formula	symmetry	case	functional	DOS within ~0.2 eV of EF [states/eV per atom]
La1 Rh5	P6/mmm	lattice fixed to that of LaCo₅	DFT (LDA)	0.910